DFT results

InP, nitrogen interstitial migration, path: the lowest for long-range travel, charge +1 by HSE06 (remark: a change of spin could lower the barrier; a rival form or path lies close; the same calculation in r2SCAN missed its lab check) => migration volume (positive if pressure raises the barrier) -2.1 Å3, rate of change of the diffusion barrier with equibiaxial tensile strain in the (001) plane, lowest value over orientations -48 meV/%, maximum ∂E_m/∂ε_biax over orientations, (001) plane, tensile strain positive 122 meV/%, min. dE_m/dε over orientations (uniaxial stress ∥ [110], tensile ε > 0) -24 meV/%, highest change in migration barrier per unit tensile strain over all orientations, uniaxial stress along [110] 78 meV/%
α-quartz GeO2 (P3121), Ni migration by the interstitial mechanism, path: the lowest for long-range travel along one line, charge +2 by HSE06 (remark: a rival form or path lies close; not checked against measurements) => migration volume (positive if pressure raises the barrier) 4.2 Å3
rhombohedral AlLaO₃, gallium interstitial migration, path: the lowest for long-range travel along one line, charge +3 by r²SCAN (remark: rough, as the host's stress is far from linear; a rival form or path lies close; not checked against measurements) => migration volume (positive if pressure raises the barrier) 5.7 Å3, rate of change of the diffusion barrier with equibiaxial tensile strain in the (001) plane -253 meV/%, min. dE_m/dε over orientations (uniaxial stress ∥ [100], tensile ε > 0) -302 meV/%, highest change in migration barrier per unit tensile strain over all orientations, uniaxial stress along [100] 120 meV/%
theta-Al₂O₃, zirconium interstitial migration, path: the lowest for long-range travel along one line, charge +2 by GGA-PBEsol (remark: a rival form or path lies close; not checked against measurements) => migration volume (positive if pressure raises the barrier) -1.8 Å3, rate of change of the diffusion barrier with equibiaxial tensile strain in the (001) plane 201 meV/%, strain derivative of the migration barrier for uniaxial stress along [100] (tensile strain positive) 27 meV/%
AlAs, indium interstitial migration, path: the lowest for long-range travel, charge +1 by DD-r²SCAN (remark: a rival form or path lies close; not checked against measurements) => migration volume (positive if pressure raises the barrier) -0.6 Å3, rate of change of the diffusion barrier with equibiaxial tensile strain in the (001) plane, lowest value over orientations -8 meV/%, maximum ∂E_m/∂ε_biax over orientations, (001) plane, tensile strain positive 25 meV/%, min. dE_m/dε over orientations (uniaxial stress ∥ [110], tensile ε > 0) -33 meV/%, highest change in migration barrier per unit tensile strain over all orientations, uniaxial stress along [110] 45 meV/%